BeSiF6 [No. 44] / r2SCAN0 / magnetic moment 0.0 μ_B/atom